1. Hg$_3$Rb$_2$S$_2$Se$_2$ [Pbcn]: r2SCAN meta-GGA crystallographic density D$_x$ 6.11 g/cc, E$_{compound}$ − E$_{competing}$ phases 1 meV atom⁻¹, cohesion energy 2.25 eV per atom